Crystal & Symmetry & System & Functional & Remark & Result \\
\hline
GeBiSbTe₄ & - & nanosheet, +1.2% equibiaxial in-plane strain & LDA & doubtful & electron affinity 5.4 eV \\
Pb2SnNb3O9 & P4/mmm & - & SevenNet-l3i5 (machine-learned potential) & - & volume 14 Å³/atom \\
BiVC2 & R3m & - & MACE-MPA-0+D3(BJ) (machine-learned potential) & without LO-TO splitting & highest zone-center phonon frequency 530 cm-1 \\
La₂BiAlO₆ & P4/mmm & - & PET-OMat-S (machine-learned potential) & - & volume 14 Å³/atom \\